compound	symmetry	case	functional	remark	result
cyclo[C(CF₃)CHC(CF₃)OSiHO]* → SiHOC(CF₃)(CHC(CF₃)(O))* on Ir(111)	-	-	rev-vdW-DF2	this method missed its lab check	activation energy (Ea) relative to the adsorbed reactant state 0.73 eV
gaseous MeNH2	-	name: methylamine	binary-encounter-Bethe (BEB) theory on G0W0 levels//ωB97X-D3(BJ)	not checked against measurements	Maxwellian electron-impact ionization rate coefficient at Te = 2 eV 1.3e-16 m³/s; Maxwellian electron-impact ionization rate coefficient at Te = 3 eV 1.1e-15 m³/s; Maxwellian electron-impact ionization rate coefficient at Te = 5 eV 7.2e-15 m³/s; Maxwellian electron-impact ionization rate coefficient at Te = 10 eV 3.9e-14 m³/s
amorphous InGaZnO4 (cooled at 270 K/ps)	-	In atom (with a share of the trapped electrons; neighbours O at 2.16, 2.22, 2.23 and 2.34 Å; nearest metal Zn at 2.61 Å; 1.88 Å from the defect) at an O vacancy with one H 3.6 Å away (charge -1; as H on metal; the missing O was bonded to 2 In and 1 Ga; the metals nearest to the vacant site are Zn at 1.5 Å, In at 1.9 Å, Zn at 2.1 Å, Zn at 2.6 Å and Ga at 3.0 Å)	LAK on r2SCAN geometries	such values missed their lab check, which had only other elements; a learned potential made the glass; metals trap two of the electrons, and in HSE06 such forms are almost never as stable as charge +1; includes a lasting rearrangement of the glass	C_Q (e²qQ/h) of ¹¹⁵In -391 MHz; asymmetry ηQ of the quadrupole coupling tensor 0.47
TaN (tantalum(III) nitride)	P6̄2m	migration of the C interstitial, at rest C takes a site of N and pushes that atom out, in the fastest direction, along [001], under 1 bar each of CH4 and H2, as if the solution stayed dilute and no compound formed	r2SCAN+rVV10 + harmonic transition-state theory on rescaled r2SCAN geometries and vibrations	not checked against measurements; the lowest interstitial has a host atom off its site, which may take a high barrier to reach; in the undisturbed crystal it would dissolve less, bind to vacancies much more strongly and perhaps move faster; one saddle of the network is mostly a move of host atoms, with an assumed prefactor; a lower path may have been missed; reaching this path from the most stable site may cost more	base-10 logarithm of the permeability in atoms per meter per second at 100 °C -76.7; base-10 logarithm of the permeability in atoms per meter per second at 400 °C -30.3; base-10 logarithm of the permeability in atoms per meter per second at 800 °C -8.5
Si (elemental silicon)	-	complex formed by a substitutional Ge impurity and a substitutional S impurity, charge +1, spin 1/2, about C3v symmetry, nucleus: Ge with 3 Si at 2.36 Å, part of the defect and with the most spin	HSE06	-	Voronoi spin population of the atom 0.361 electrons; s contribution to the site's PAW-sphere spin magnetisation 0.019 electrons; p-projected spin magnetization within the atom's PAW sphere 0.179 electrons; Nd↑ − Nd↓ in the atom's PAW sphere -0.001 electrons
initially bare HfN(100), after adsorbing 2.5 F per nm²	-	reaction F(g) → F(surface), 0.81 nm² cell	RPBE//r2SCAN+rVV10	not checked against measurements	average reaction energy from zero to this coverage -5.95 eV
homogeneous gas-phase protolytic reaction between BI(CH₃)₂ and HI producing BI₂CH₃ and CH₄	-	-	PBE0-D3(BJ)//ωB97X-D3(BJ)	-	heat of reaction ΔH at 298 K -50.8 kJ mol⁻¹
zircon-type hafnium(IV) silicate	-	substitutional Co impurity at the Hf site, charge 0, spin 5/2, about Cs symmetry, nucleus: O with 1 Si at 1.63 Å, 1 Co at 2.08 Å and 1 Hf at 2.25 Å, 2.08 Å from the atom with the most spin, mean of 2 alike	PBEsol on HSE06 geometries	-	isotropic part of the ¹⁷O hyperfine tensor -18.3 MHz; anisotropic part b of the ¹⁷O hyperfine interaction (A∥ = a_iso + 2b) -2.76 MHz; nuclear quadrupole coupling constant of ¹⁷O -3.84 MHz; Voronoi spin population of the atom 0.160 electrons